Calculated properties

[AM05] NbW (Pm-3m, no. 221): DOS within ~0.4 eV of EF = 0.677 states/eV per atom
[LAK] Zr10AlGaSi6 (P-31m, no. 162): DOS within ~0.4 eV of EF = 0.543 states/eV per atom
[r2SCAN meta-GGA] MnCoNi2 (Pmmm), +1% uniaxial strain along [001], other dimensions held: DOS within ~0.4 eV of EF = 0.866 states/eV per atom, largest on-site spin moment = 3.397 μ_B
[DFT (PBE)] Ta6AsP5 (P-62m, no. 189): DOS within ~0.4 eV of EF = 0.336 states/eV per atom
[optB88-vdW] Zr5AuSn3 (P63/mcm): DOS within ~0.4 eV of EF = 0.785 states/eV per atom
[DFT (PBEsol)] NbWAl10 (R-3), +2% uniaxial strain along [0001], other dimensions held: DOS within ~0.4 eV of EF = 0.237 states/eV per atom, E_strained − E_unstrained = 5.181 meV per atom, σ (uniaxial, tension positive) = 5.238 GPa
[DFT (PBEsol)] Ti5Ga4 (P6_3/mcm, no. 193), (0001) biaxial strain, ε = -0.8%: DOS within ~0.4 eV of EF = 1.047 states/eV per atom, E_strained − E_unstrained = 1.805 meV per atom, mean in-plane normal stress in the tension-positive convention = -2.407 GPa
[RPBE] NbWTa2S3Te3Se2 (P3m1, no. 156), (0001) biaxial strain, ε = -3%: DOS within ~0.4 eV of EF = 0.683 states/eV per atom
[DFT (PBE)] Li2Pt5Zn5 (Cmm2, no. 35): DOS within ~0.4 eV of EF = 0.344 states/eV per atom
[DFT (PBEsol)] HfNi6Ge3Si3 (P-6m2), -2.25% biaxial strain in the (0001) plane: DOS within ~0.4 eV of EF = 0.577 states/eV per atom, E_strained − E_unstrained = 15.17 meV per atom, mean in-plane normal stress in the tension-positive convention = -8.490 GPa
[DFT-LDA] Al8Te3Se2S3 (P4mm, no. 99), using the In8Te3Se2S3 cell parameters (remark: doubtful): DOS within ~0.4 eV of EF = 0.304 states/eV per atom
[PBE+D3(BJ)] SnMoS4 (P21/m): DOS within ~0.4 eV of EF = 0.262 states/eV per atom
[PBEsol+SOC] NbRu11 (R32, no. 155): DOS within ~0.4 eV of EF = 0.945 states/eV per atom
[DFT (PBE)] HfZr5N6 (P-6m2): DOS within ~0.4 eV of EF = 0.264 states/eV per atom
[SCAN] NbWB4 (P-6m2, no. 187): DOS within ~0.4 eV of EF = 0.229 states/eV per atom
[r2SCAN meta-GGA] dititanium carbide (Fd-3m, no. 227), +3% biaxial strain in (001), no Poisson relaxation: DOS within ~0.4 eV of EF = 0.507 states/eV per atom, E_strained − E_unstrained = 22.23 meV per atom, mean in-plane normal stress in the tension-positive convention = 8.523 GPa